DFT results

Q: What does r2SCAN+rVV10 give for monoclinic Ni2Ta5Se12 in No. 12?
A: The ΔE_f is -0.83 eV per atom.

Q: What does HSE06 give for rhombohedral Cs2Ba2PtPo2 in No. 166?
A: The theoretical bandgap is 1.77 eV.

Q: What does r2SCAN+rVV10 give for CuCd2O2Cl2 in I4/mmm?
A: The volumetric mass density is 6.22 g/cm3, the decomposition energy (negative if stable) is 153 meV per atom and the cohesive energy (E_coh) is 3.22 eV per atom.

Q: What does r2SCAN+rVV10 give for monoclinic CaSb2 in No. 11?
A: The net magnetization is 0.00 μB/atom.

Task: estimate the HSE06 result for tetragonal CuIn3Sb2Se2 in No. 115.
Answer: theoretical bandgap 0.24 eV

Q: What does r2SCAN give for ScAuSi in P-62m?
A: The compression modulus is 126 GPa.

Task: estimate the r2SCAN result for CaAgN in P4/mmm.
Answer: ΔE_f -0.36 eV per atom

Q: What does r2SCAN+rVV10 give for triclinic Li3AlS3 in No. 1?
A: The average volume per atom is 17.8 Å^3/atom.

Q: What does PBEsol give for cubic MgNi4Cu in No. 216?
A: The ΔE_f is -0.03 eV per atom.

Q: What does rev-vdW-DF2 give for monoclinic RhTa2S6 in No. 12?
A: The ΔE_f is -0.91 eV per atom.

Task: estimate the LDA result for triclinic Cu2MgO4 in No. 2.
Answer: net magnetization 0.00 μB/atom

Q: What does r2SCAN+rVV10 give for CsGeIBr2 in P4bm?
A: The average volume per atom is 35.7 Å^3/atom.

Q: What does PBE give for U5Sb3Te in P63/mcm?
A: The ΔE_f is -0.23 eV per atom.

Q: What does PBE give for orthorhombic Ta7Nb3Ir3Pt7 in No. 25?
A: The ΔE_f is -0.61 eV per atom.

Task: estimate the r2SCAN result for tetragonal Li4RuO5 in No. 87.
Answer: volumetric mass density 4.12 g/cm3 and cohesive energy (E_coh) 4.41 eV per atom

Task: estimate the r2SCAN+rVV10 result for monoclinic CsC8P in No. 12.
Answer: volumetric mass density 2.99 g/cm3, decomposition energy (negative if stable) 95 meV per atom and cohesive energy (E_coh) 6.63 eV per atom